| crystal | case | functional | remark | equilibrium defect charge at EF − EV = 0, referenced to the 4H-SiC valence band [e] | thermodynamically stable charge state with the Fermi level at the 4H-SiC CBM [e] |
|---|---|---|---|---|---|
| a C dangling bond (backed by three Si, a C adatom over a second-layer C) near the interface of SiO2 on the polar faces of 4H-SiC | 0.4 Å into the amorphous SiO2 from interface 1, the Si face, (0001), of 4H-SiC against SiO2 | HISS | one site in one model; shallow levels aren't counted | 1 | 0.00 |